BaI2O6 in C2/c | vdW-DF-cx | theoretical smallest direct gap 3.627 eV